Calculated properties

Within r2SCAN+rVV10, the reaction Zn(C2H5)2(g) → ZnC2H5* + C2H5* (dissociative adsorption; ZnC2H5 goes to the As atom and C2H5 to the Ga atom) at two bonded surface atoms (bare Ga and bare As) on clean (110)-oriented GaAs surface (1.35 nm² surface cell) is found to have a Zn-As bond length of the newly formed bond in the product of 2.35 Å and a C-Ga bond length of the newly formed bond in the product of 1.99 Å.